Crystal; Space group; System; Theory; Remark; Result
orthorhombic Al4As3N; Amm2; biaxial ε_∥ = +2%, (010) plane; HSE06 hybrid DFT; -; "energy relative to the unstrained cell 7.949 meV/atom; mean in-plane stress, positive in tension 3.255 GPa"
tetragonal GeO4Sn; I-4m2; (001) in-plane biaxial strain of -2.4%, no out-of-plane cell relaxation; rigid-ion Morse (force field); -; "energy relative to the unstrained cell 23.51 meV/atom; mean in-plane stress, positive in tension -14.39 GPa"
MoO3-II; P21/m; biaxial ε_∥ = +1.5%, (001) plane; rVV10; -; "energy relative to the unstrained cell 3.520 meV/atom; mean in-plane stress, positive in tension 2.839 GPa"
orthorhombic AlCsSSe; Ama2; under uniaxial strain of +0.5% in the [001] direction; GGA-PBEsol; -; "energy relative to the unstrained cell 0.030 meV/atom; uniaxial stress, positive in tension 0.055 GPa"
trigonal Cu2Ga3; P-3m1; under uniaxial strain of +2.25% in the [0001] direction; PET-OMAD-S (machine-learned potential); -; "energy relative to the unstrained cell 2.046 meV/atom; uniaxial stress, positive in tension 1.937 GPa"
rhombohedral Al4As4CdS; R3m; (10-10) in-plane biaxial strain of +1%, no out-of-plane cell relaxation; SevenNet-l3i5 (machine-learned potential); -; "energy relative to the unstrained cell 2.143 meV/atom; mean in-plane stress, positive in tension 1.402 GPa"
monoclinic CdMgS2Se2Zn2; C2; (001) in-plane biaxial strain of -2.25%, no out-of-plane cell relaxation; DFT-LDA; -; "energy relative to the unstrained cell 10.79 meV/atom; mean in-plane stress, positive in tension -3.535 GPa"
ε-FeSi; P213; +3% biaxial strain in the (001) plane, other dimensions held; PET-MAD-S 1.6 (machine-learned potential); -; "energy relative to the unstrained cell 27.68 meV/atom; mean in-plane stress, positive in tension 12.63 GPa"
orthorhombic BrClLuScTe2; Pmm2; biaxial ε_∥ = +3%, (001) plane; r2SCAN+rVV10; -; "energy relative to the unstrained cell 16.65 meV/atom; mean in-plane stress, positive in tension 2.723 GPa"
rhombohedral BeCd3S2Se2; R3m; biaxial ε_∥ = +1%, (10-10) plane; GGA-PBEsol; -; "energy relative to the unstrained cell 1.356 meV/atom; mean in-plane stress, positive in tension 0.925 GPa"
Rh2O3(II)-type In2O3; -; under uniaxial strain of -0.75% in the [010] direction; CHGNet 0.3.0 (machine-learned potential); -; "energy relative to the unstrained cell 0.321 meV/atom; uniaxial stress, positive in tension -1.037 GPa"
monoclinic MgPbSe6Sn4; P2/m; +2.4% shear deformation between [001] and [010]; r2SCAN meta-GGA; -; "energy relative to the unstrained cell 1.885 meV/atom; shear stress 0.941 GPa"
orthorhombic CuP3Si2; Imm2; biaxial ε_∥ = -1%, (100) plane; GGA-PBEsol; -; "energy relative to the unstrained cell 2.389 meV/atom; mean in-plane stress, positive in tension -2.131 GPa"
trigonal BIn3N3P; P3m1; biaxial ε_∥ = -1%, (11-20) plane; optB88-vdW; -; "energy relative to the unstrained cell 2.390 meV/atom; mean in-plane stress, positive in tension -2.561 GPa"
monoclinic O3W; P21/c; under uniaxial strain of -2% in the [100] direction; PET-OMat-S (machine-learned potential); doubtful; "energy relative to the unstrained cell 2.648 meV/atom; uniaxial stress, positive in tension -2.905 GPa"
trigonal Cd2S3Se3Zn4; P3m1; biaxial ε_∥ = +0.5%, (10-10) plane; GGA-PBEsol; -; "energy relative to the unstrained cell 0.379 meV/atom; mean in-plane stress, positive in tension 0.541 GPa"
trigonal F6Li2Ti; P-31m; +3.38% shear deformation between [0001] and [1-100]; GGA-PBEsol; -; "energy relative to the unstrained cell 1.551 meV/atom; shear stress 1.443 GPa"
brookite O2Ti; -; under uniaxial strain of -1.6% in the [001] direction; r2SCAN meta-GGA; -; "energy relative to the unstrained cell 1.883 meV/atom; uniaxial stress, positive in tension -3.576 GPa"
tetragonal BaF5Y; P4/mmm; biaxial ε_∥ = -2.25%, (001) plane; SevenNet-l3i5 (machine-learned potential); -; "energy relative to the unstrained cell 9.315 meV/atom; mean in-plane stress, positive in tension -4.686 GPa"
trigonal Al2GaN4Sc; P3m1; +1% axial strain along [0001] at fixed cross-section; r2SCAN meta-GGA; -; "energy relative to the unstrained cell 1.163 meV/atom; uniaxial stress, positive in tension 3.204 GPa"
monoclinic O3Pb2; P21/c; under uniaxial strain of +1% in the [100] direction; r2SCAN meta-GGA; -; "energy relative to the unstrained cell 0.552 meV/atom; uniaxial stress, positive in tension 1.129 GPa"
monoclinic CdMgSSe2Zn; Cc; under uniaxial strain of -0.75% in the [010] direction; r2SCAN meta-GGA; -; "energy relative to the unstrained cell 0.253 meV/atom; uniaxial stress, positive in tension -0.442 GPa"
Ruddlesden–Popper O10Sr4Ti3; -; biaxial ε_∥ = -1.6%, (110) plane; GGA-PBEsol; -; "energy relative to the unstrained cell 6.774 meV/atom; mean in-plane stress, positive in tension -5.600 GPa"
CrSnO2; P63/mmc; +1.5% biaxial strain in the (11-20) plane; PET-OMat-S (machine-learned potential); -; "energy relative to the unstrained cell 5.661 meV/atom; mean in-plane stress, positive in tension 4.091 GPa"
Zn3Cd2In2S8; F222; -3.6% biaxial strain in the (001) plane; GGA-PBEsol; -; "energy relative to the unstrained cell 13.35 meV/atom; mean in-plane stress, positive in tension -2.755 GPa"
V3C2N; Immm; +0.5% biaxial strain in the (001) plane; GFN1-xTB (tight binding); -; "energy relative to the unstrained cell 0.853 meV/atom; mean in-plane stress, positive in tension 1.778 GPa"
rhombohedral AlGaN2; R-3m; under uniaxial strain of +2.25% in the [0001] direction; DFT-LDA; -; "energy relative to the unstrained cell 8.210 meV/atom; uniaxial stress, positive in tension 13.33 GPa"
zincblende CdS; F-43m; under uniaxial strain of -1% in the [110] direction; Stillinger-Weber (force field); -; "energy relative to the unstrained cell 0.823 meV/atom; uniaxial stress, positive in tension -1.067 GPa"
tetragonal AlMoNbTi; P4mm; +3.6% shear deformation between [001] and [110]; SevenNet-0 (machine-learned potential); -; "energy relative to the unstrained cell 2.943 meV/atom; shear stress 1.588 GPa"
monoclinic AlGa3PSb3; Cm; (010) in-plane biaxial strain of +2%, no out-of-plane cell relaxation; r2SCAN+D4; -; "energy relative to the unstrained cell 9.692 meV/atom; mean in-plane stress, positive in tension 2.825 GPa"
tetragonal Ge2Ru3Ta; P4/mmm; under uniaxial strain of +1.6% in the [001] direction; r2SCAN meta-GGA; doubtful; energy relative to the unstrained cell 2.700 meV/atom
hexagonal Si3Sn; P-6m2; under uniaxial strain of +0.5% in the [0001] direction; mBEEF; -; "energy relative to the unstrained cell 0.378 meV/atom; uniaxial stress, positive in tension 0.941 GPa"